Computed values

When PdInBi3 in C2/m is calculated with r²SCAN+rVV10, the palladium 4d density of states at the Fermi energy per eV per palladium atom is 0.16, the indium 5s density of states at the Fermi energy per eV per indium atom is 0.13, the indium 5p density of states at the Fermi energy per eV per indium atom is 0.21, the bismuth 6s density of states at the Fermi energy per eV per bismuth atom is 0.035 and the bismuth 6p density of states at the Fermi energy per eV per bismuth atom is 0.38.
We ran r2SCAN on Bi2SnInAu4 in Imma and found that its bismuth 6p density of states at the Fermi energy per eV per bismuth atom is 0.69.
When Hf5Sc3P8 in R-3m is calculated with r2SCAN, the scandium 3d density of states at the Fermi energy per eV per scandium atom is 0.42, the hafnium 5d density of states at the Fermi energy per eV per hafnium atom is 0.63 and the phosphorus 3p density of states at the Fermi energy per eV per phosphorus atom is 0.11.
We ran r2SCAN on La2Ir4GaSi3 in P-4m2 and found that its lanthanum 5d density of states at the Fermi energy per eV per lanthanum atom is 0.75, its lanthanum 4f density of states at the Fermi energy per eV per lanthanum atom is 0.10, its iridium 5d density of states at the Fermi energy per eV per iridium atom is 0.44, its gallium 4s density of states at the Fermi energy per eV per gallium atom is 0.042, its gallium 4p density of states at the Fermi energy per eV per gallium atom is 0.52 and its silicon 3p density of states at the Fermi energy per eV per silicon atom is 0.40.
We ran r2SCAN on Au2AgY3 in P4/mmm and found that its yttrium 4d density of states at the Fermi energy per eV per yttrium atom is 0.67, its silver 4d density of states at the Fermi energy per eV per silver atom is 0.051 and its gold 5d density of states at the Fermi energy per eV per gold atom is 0.077.
When Zn6Cu3Sc in P21/c is calculated with r2SCAN, the scandium 3d density of states at the Fermi energy per eV per scandium atom is 1.10, the copper 3d density of states at the Fermi energy per eV per copper atom is 0.082 and the zinc 3d density of states at the Fermi energy per eV per zinc atom is 0.008.
When Ba2GeSe in Cmcm is calculated with r²SCAN+rVV10, the barium 5d density of states at the Fermi energy per eV per barium atom is 0.32, the germanium 4s density of states at the Fermi energy per eV per germanium atom is 0.018, the germanium 4p density of states at the Fermi energy per eV per germanium atom is 0.13 and the selenium 4p density of states at the Fermi energy per eV per selenium atom is 0.013.
We ran r2SCAN on SnNi3Mg2 in P63/mmc and found that its nickel 3d density of states at the Fermi energy per eV per nickel atom is 0.51, its tin 5s density of states at the Fermi energy per eV per tin atom is 0.053 and its tin 5p density of states at the Fermi energy per eV per tin atom is 0.44.
When Ru6Zr5Sc in Cmmm is calculated with r2SCAN, the scandium 3d density of states at the Fermi energy per eV per scandium atom is 0.15, the zirconium 4d density of states at the Fermi energy per eV per zirconium atom is 0.20 and the ruthenium 4d density of states at the Fermi energy per eV per ruthenium atom is 0.16.
When La5Ru2Ag in I4/mcm is calculated with r2SCAN, the lanthanum 5d density of states at the Fermi energy per eV per lanthanum atom is 0.84, the lanthanum 4f density of states at the Fermi energy per eV per lanthanum atom is 0.083, the ruthenium 4d density of states at the Fermi energy per eV per ruthenium atom is 0.23 and the silver 4d density of states at the Fermi energy per eV per silver atom is 0.032.
We ran r2SCAN on Sc6O in Pnma and found that its scandium 3d density of states at the Fermi energy per eV per scandium atom is 0.85 and its oxygen 2p density of states at the Fermi energy per eV per oxygen atom is 0.033.
When PdAu3Al2 in C2/m is calculated with r2SCAN, the palladium 4d density of states at the Fermi energy per eV per palladium atom is 0.17, the gold 5d density of states at the Fermi energy per eV per gold atom is 0.083 and the aluminum 3p density of states at the Fermi energy per eV per aluminum atom is 0.30.
We ran r2SCAN on RuTl3Br2F6 in C2/m and found that its thallium 6s density of states at the Fermi energy per eV per thallium atom is 0.035, its thallium 6p density of states at the Fermi energy per eV per thallium atom is 0.012, its ruthenium 4d density of states at the Fermi energy per eV per ruthenium atom is 1.40, its bromine 4p density of states at the Fermi energy per eV per bromine atom is 0.11 and its fluorine 2p density of states at the Fermi energy per eV per fluorine atom is 0.10.
We ran r2SCAN on InMgYCa in F-43m and found that its calcium 3d density of states at the Fermi energy per eV per calcium atom is 0.50, its yttrium 4d density of states at the Fermi energy per eV per yttrium atom is 0.83, its indium 5s density of states at the Fermi energy per eV per indium atom is 0.019 and its indium 5p density of states at the Fermi energy per eV per indium atom is 0.098.
When Nb10Si3B3 in Fmm2 is calculated with r2SCAN, the niobium 4d density of states at the Fermi energy per eV per niobium atom is 0.33, the silicon 3p density of states at the Fermi energy per eV per silicon atom is 0.042 and the boron 2p density of states at the Fermi energy per eV per boron atom is 0.065.
We ran r2SCAN on Ga9Ni2Sr3 in Immm and found that its strontium 4d density of states at the Fermi energy per eV per strontium atom is 0.45, its nickel 3d density of states at the Fermi energy per eV per nickel atom is 0.49, its gallium 4s density of states at the Fermi energy per eV per gallium atom is 0.057 and its gallium 4p density of states at the Fermi energy per eV per gallium atom is 0.31.
We ran r2SCAN on Al2Pt2La in I4/mmm and found that its lanthanum 5d density of states at the Fermi energy per eV per lanthanum atom is 0.83, its lanthanum 4f density of states at the Fermi energy per eV per lanthanum atom is 0.13, its platinum 5d density of states at the Fermi energy per eV per platinum atom is 0.26 and its aluminum 3p density of states at the Fermi energy per eV per aluminum atom is 0.57.
When VRh3Zn2 in Cmmm is calculated with r2SCAN, the vanadium 3d density of states at the Fermi energy per eV per vanadium atom is 0.81, the rhodium 4d density of states at the Fermi energy per eV per rhodium atom is 0.44 and the zinc 3d density of states at the Fermi energy per eV per zinc atom is 0.005.
When HfCoIn in P-62m is calculated with r2SCAN, the hafnium 5d density of states at the Fermi energy per eV per hafnium atom is 0.73, the cobalt 3d density of states at the Fermi energy per eV per cobalt atom is 0.78, the indium 5s density of states at the Fermi energy per eV per indium atom is 0.016 and the indium 5p density of states at the Fermi energy per eV per indium atom is 0.41.
We ran r2SCAN on Nb4Ba5LiO15 in R-3m and found that its barium 5d density of states at the Fermi energy per eV per barium atom is 0.021, its niobium 4d density of states at the Fermi energy per eV per niobium atom is 0.53 and its oxygen 2p density of states at the Fermi energy per eV per oxygen atom is 0.030.
When Ru2HoSi2 in I4/mmm is calculated with r2SCAN, the holmium 5d density of states at the Fermi energy per eV per holmium atom is 0.53, the ruthenium 4d density of states at the Fermi energy per eV per ruthenium atom is 0.48 and the silicon 3p density of states at the Fermi energy per eV per silicon atom is 0.17.
When Zn2Ir3Si in Cmmm is calculated with r2SCAN, the iridium 5d density of states at the Fermi energy per eV per iridium atom is 0.22, the zinc 3d density of states at the Fermi energy per eV per zinc atom is 0.011 and the silicon 3p density of states at the Fermi energy per eV per silicon atom is 0.089.
We ran r2SCAN on SnIrBaGe in P4/nmm and found that its barium 5d density of states at the Fermi energy per eV per barium atom is 0.31, its iridium 5d density of states at the Fermi energy per eV per iridium atom is 0.17, its tin 5s density of states at the Fermi energy per eV per tin atom is 0.055, its tin 5p density of states at the Fermi energy per eV per tin atom is 0.68, its germanium 4s density of states at the Fermi energy per eV per germanium atom is 0.007 and its germanium 4p density of states at the Fermi energy per eV per germanium atom is 0.19.
We ran r2SCAN on Cr2Zr2Si2C in C2/m and found that its zirconium 4d density of states at the Fermi energy per eV per zirconium atom is 0.54, its chromium 3d density of states at the Fermi energy per eV per chromium atom is 0.73, its silicon 3p density of states at the Fermi energy per eV per silicon atom is 0.11 and its carbon 2p density of states at the Fermi energy per eV per carbon atom is 0.055.